ωB97M-V/SMD//B3LYP-D4 with no outer waters run on aqueous-phase [Hg(NO3)(OH)(H2O)2], distorted seesaw, singlet, ligand bound by 1 O; ligand, in any protonation state: nitrate finished: Wiberg bond order from Hg to the ligand's O = 0.26, Wiberg bond order from Hg to hydroxide = 0.49, Wiberg bond order from Hg to water = 0.04